Formula; Symmetry; Theory; Remark; Density of states N(E) averaged over approximately EF ± 0.2 eV [states/eV per atom]; Spin polarization near the Fermi level [%]; Largest local magnetic moment (spin contribution) [μB]
VPtSi; P-62m, No. 189; r2SCAN+rVV10; not the ground state; 0.539; 7.46; 1.458